First-principles data

Compound  Theory  Remark  log10 of the desorption rate constant in s⁻¹ at 200 °C  log10 of the desorption rate constant in s⁻¹ at 300 °C  log10 of the desorption rate constant in s⁻¹ at 400 °C
CH3Cl on Si-terminated tetragonal MoSi2(112)  detailed balance with unit sticking on optB88-vdW//rev-vdW-DF2  the same calculation in rev-vdW-DF2 missed its lab check on binding energies  10.7  11.2  11.6
Al/Ni-terminated NiAl(110) with adsorbed CH3NCCH2  detailed balance with unit sticking on optB88-vdW//rev-vdW-DF2  the same calculation in rev-vdW-DF2 missed its lab check on binding energies  -0.6  2.7  5.1
MoO2F adsorbed on the Mo(321) surface  detailed balance with unit sticking on RPBE//rev-vdW-DF2  the same calculation in rev-vdW-DF2 missed its lab check on binding energies  -30.4  -21.9  -15.9
adsorbate cyclo[C(CH3)CH2CH2CH2CH] on an Al3Sc(111) slab with Al and Sc both in the terminating layer  detailed balance with unit sticking on rev-vdW-DF2  this method missed its lab check on binding energies  10.2  11.3  12.0